Simulation summary

| crystal | space group | theory | result |
|---|---|---|---|
| K3YbAt6 | C2, No. 5 | r²SCAN+rVV10 | nearest neighbours (Yb–At) 3.13 Å; nearest neighbours (K–At) 3.49 Å |
| AgCuSn2S4 | Fmm2 | r²SCAN | nearest neighbours (Cu–S) 2.31 Å; nearest neighbours (Sn–S) 2.54 Å; nearest neighbours (Ag–S) 2.55 Å |
| Y2NiRhGa4 | Amm2, No. 38 | r²SCAN | nearest neighbours (Ni–Ga) 2.48 Å; nearest neighbours (Rh–Ga) 2.57 Å; nearest neighbours (Y–Ni) 2.86 Å; nearest neighbours (Y–Rh) 2.87 Å |
| SnVS2 | R-3m, No. 166 | r²SCAN | nearest neighbours (V–S) 2.40 Å; nearest neighbours (Sn–S) 2.77 Å |